First-principles data

compound  symmetry  case  theory  calculated band gap [eV]
EuMg2Ag4  I4/mmm  -  r2SCAN meta-GGA  0.0
Mo2WSnS8  Amm2, #38  -  HSE06+D3(BJ)  0.0
NbSn2SSe5  P3m1, #156  at 6 GPa  r²SCAN+rVV10  0.0
Al5B2P2As5  R3m, #160  -  r2SCAN meta-GGA  0.6
Zr3PtS8  P-3m1, #164  -  TASK  1.2
Mn2TiS4  Cm, #8  (001) in-plane biaxial strain of +0.8%  DFT (PBEsol)  0.0
Au5Al3  Cmmm, #65  in the Pt5Al3 lattice  TM  0.0
TlGaSTe  P3m1, #156  -  vdW-DF-C09  0.0
VRu3  P6_3/mmc, #194  -  mBEEF  0.0
AlB3P3As  Cm, #8  -  r2SCAN meta-GGA  0.8
anti-ThCr2Si2-type Gd2BiO2  -  (001)-plane biaxial strain: +2%, cell clamped out of plane  HSE12s  0.0
Mg3HgZn4Se8  P3m1, #156  (0001)-plane biaxial strain: -3%, cell clamped out of plane  HSE06 hybrid DFT  1.6
SrPtF6  Fm-3m, #225  -  DSH  9.3
TaTi2O6  P-31m, #162  ordered P-31m structure with 67% unlike-atom pairs  r2SCAN meta-GGA  0.0
IrAl8  I4/mmm  -1.5% biaxial strain in the (110) plane  HSE06 hybrid DFT  0.0
Fe3Ni2  P-3m1, #164  in the Al3Ni2 lattice  DFT (PBEsol)  0.0